Simulation summary

- initially clean TiN(100) with 5.6 H atoms added per nm², recoil ejection of TiH from the surface, kick along the outward normal to the group TiH as a whole with ligands that it shared with its neighbours, which has 4 Ti-N and 3 H-Ti bonds to the surface and whose Ti lies 2.37 Å below the highest atom, 0.71 nm² cell at 0 K: DFT (r2SCAN) mean length of its Ti-N bonds to the surface (before the kick) 2.06 Å, mean length of its H-Ti bonds to the surface (before the kick) 2.13 Å, Ti-H bond length within the group (before the kick) 2.04 Å, total Bader charge of the group (before the kick) 1.00 e, Bader charge of the kicked Ti (before the kick) 1.68 e, mean Bader charge of the N bonded to it (before the kick) -1.73 e